Computed values

Within r2SCAN, BaSrNi2 (Amm2) is found to have an electrons per atom (filled shells, Ba 5p) of 6.0, a band centre from the Fermi level (filled shells, Ba 5p) of -13.93 eV, an electrons per atom (filled shells, Ni 3d) of 9.1 and a band centre from the Fermi level (filled shells, Ni 3d) of -1.57 eV.
Ba2Au5Ga3 (Ibam) was studied in r2SCAN, where its electrons per atom (filled shells, Ga 4p) equals 2.5 and its band centre from the Fermi level (filled shells, Ga 4p) equals -3.11 eV.
C14H19NO5 (P1) was studied in r2SCAN+rVV10, where its electrons per atom (filled shells, C 2p) equals 2.7, its band centre from the valence band top (filled shells, C 2p) equals -4.64 eV, its electrons per atom (filled shells, H 1s) equals 0.7, its band centre from the valence band top (filled shells, H 1s) equals -5.23 eV, its electrons per atom (filled shells, O 2p) equals 4.5 and its band centre from the valence band top (filled shells, O 2p) equals -3.87 eV.
Within r2SCAN, Sr2Zn5Ga3 (P-4m2) is found to have an electrons per atom (filled shells, Zn 3d) of 10, a band centre from the Fermi level (filled shells, Zn 3d) of -7.38 eV, an electrons per atom (filled shells, Ga 4s) of 1.3, a band centre from the Fermi level (filled shells, Ga 4s) of -6.39 eV, an electrons per atom (filled shells, Ga 4p) of 2.8 and a band centre from the Fermi level (filled shells, Ga 4p) of -2.81 eV.
Sc2CoGeSi (C2/m) was studied in r2SCAN, where its electrons per atom (filled shells, Sc 3d) equals 1.9, its band centre from the Fermi level (filled shells, Sc 3d) equals -2.07 eV, its electrons per atom (filled shells, Co 3d) equals 8.0, its band centre from the Fermi level (filled shells, Co 3d) equals -2.00 eV, its electrons per atom (filled shells, Ge 4s) equals 1.4 and its band centre from the Fermi level (filled shells, Ge 4s) equals -9.00 eV.
La2Ag3Zn4In (P-4m2) was studied in r2SCAN, where its electrons per atom (filled shells, La 5d) equals 2.4, its band centre from the Fermi level (filled shells, La 5d) equals -1.95 eV, its electrons per atom (filled shells, La 4f) equals 0.2, its band centre from the Fermi level (filled shells, La 4f) equals -1.40 eV, its electrons per atom (filled shells, Ag 4d) equals 9.8 and its band centre from the Fermi level (filled shells, Ag 4d) equals -5.17 eV.
C16H14N2S3 (P-1) was studied in r2SCAN+rVV10, where its electrons per atom (filled shells, S 3p) equals 3.9 and its band centre from the valence band top (filled shells, S 3p) equals -3.01 eV.
Within r2SCAN, Cs2Rb3AtO6 (C2/m) is found to have an electrons per atom (filled shells, O 2p) of 5.1 and a band centre from the valence band top (filled shells, O 2p) of -1.21 eV.
Within r2SCAN+rVV10, C11H11N3O2 (Cc) is found to have an electrons per atom (filled shells, C 2p) of 2.7, a band centre from the valence band top (filled shells, C 2p) of -4.94 eV, an electrons per atom (filled shells, H 1s) of 0.7, a band centre from the valence band top (filled shells, H 1s) of -5.85 eV, an electrons per atom (filled shells, O 2p) of 4.6 and a band centre from the valence band top (filled shells, O 2p) of -3.74 eV.
Within r2SCAN, C15 LaRu2 (Fd-3m) is found to have an electrons per atom (filled shells, La 5d) of 2.3, a band centre from the Fermi level (filled shells, La 5d) of -2.29 eV, an electrons per atom (filled shells, La 4f) of 0.2, a band centre from the Fermi level (filled shells, La 4f) of -1.42 eV, an electrons per atom (filled shells, Ru 4d) of 7.2 and a band centre from the Fermi level (filled shells, Ru 4d) of -2.09 eV.
Within r2SCAN+U, BiMnInO6 (P-31c) is found to have an electrons per atom (filled shells, Bi 6s) of 1.0, a band centre from the valence band top (filled shells, Bi 6s) of -8.81 eV, an electrons per atom (filled shells, Bi 6p) of 1.1, a band centre from the valence band top (filled shells, Bi 6p) of -4.06 eV, an electrons per atom (filled shells, Mn 3d) of 4.8 and a band centre from the valence band top (filled shells, Mn 3d) of -3.74 eV.
LaYCu2GeSi (P3m1) was studied in r2SCAN, where its electrons per atom (filled shells, Cu 3d) equals 9.7, its band centre from the Fermi level (filled shells, Cu 3d) equals -3.43 eV, its electrons per atom (filled shells, Ge 4s) equals 1.4, its band centre from the Fermi level (filled shells, Ge 4s) equals -8.76 eV, its electrons per atom (filled shells, Ge 4p) equals 3.4 and its band centre from the Fermi level (filled shells, Ge 4p) equals -2.42 eV.
LiBa2AlGe2 (Ibam) was studied in r2SCAN, where its electrons per atom (filled shells, Ge 4p) equals 3.9 and its band centre from the Fermi level (filled shells, Ge 4p) equals -1.91 eV.
Within r2SCAN, ErTi2Ga4 (I4/mmm) is found to have an electrons per atom (filled shells, Er 5d) of 2.2, a band centre from the Fermi level (filled shells, Er 5d) of -2.35 eV, an electrons per atom (filled shells, Ti 3d) of 2.9, a band centre from the Fermi level (filled shells, Ti 3d) of -1.52 eV, an electrons per atom (filled shells, Ga 4s) of 1.1 and a band centre from the Fermi level (filled shells, Ga 4s) of -6.81 eV.
Within r2SCAN+rVV10, C7H7IN2O (C2/c) is found to have an electrons per atom (filled shells, N 2p) of 3.7, a band centre from the valence band top (filled shells, N 2p) of -5.07 eV, an electrons per atom (filled shells, I 5p) of 4.9 and a band centre from the valence band top (filled shells, I 5p) of -1.45 eV.
Within r2SCAN, Ba2Ni2Ga (C2/c) is found to have an electrons per atom (filled shells, Ga 4p) of 2.9 and a band centre from the Fermi level (filled shells, Ga 4p) of -2.21 eV.